Computed values

1. Ba4AgGe3 in Pmm2, #25: DFT (r2SCAN) ΔE_f -0.56 eV per atom
2. RbAlH2 in Pnma: DFT (r2SCAN) ΔE_f -0.25 eV per atom
3. Rb2AgBi in Cmcm, #63: r²SCAN+rVV10 ΔE_f -0.39 eV per atom
4. RbKAgCl3 in P21/m: r²SCAN+rVV10 ΔE_f -1.71 eV per atom
5. ordered Cu3Sn0.5Ge0.5 in Pmm2, #25: DFT (r2SCAN) ΔE_f 0.04 eV per atom
6. Tl3LaPr2Te6 in C2/m, #12: r²SCAN+rVV10 ΔE_f -1.28 eV per atom
7. Ba2CaCuNi2F14 in C2/c, #15: r²SCAN+U ΔE_f -3.00 eV per atom
8. La3Mg2RuO9 in P21/c: DFT (r2SCAN) ΔE_f -2.99 eV per atom
9. Fe(BF4)3 in P63/m, #176: r²SCAN+U+rVV10 ΔE_f -2.85 eV per atom
10. HfCoPt2 in I4/mmm: DFT (r2SCAN) ΔE_f -0.84 eV per atom
11. Sc2CoRu3 in R-3m: DFT (r2SCAN) ΔE_f -0.36 eV per atom
12. C11H8ClN5O7 in P-1, #2: r²SCAN+rVV10 ΔE_f -0.17 eV per atom